- NbOI<sub>2</sub>-type monolayer of NbOClI (Cl above, I below), in a form with the cell's two metals shifted opposite ways, on the polar form's lattice: r2SCAN+rVV10 (remark: not checked against measurements) E<sub>rel</sub> (reference: polar structure) 4.04 meV per 8-atom cell